PET-OMAD-S (machine-learned potential) predicts that NaCl-type indium(II) telluride has a formation energy from the elements of -0.30 eV/atom. Measurements on InTe (I4/mcm) find a formation enthalpy of -17.2 kcal/mol (298 K).

DFT-PBEsol gives Ca₆N₂SbAs (space group Fm3̄m) a formation energy from the elements of -1.15 eV/atom.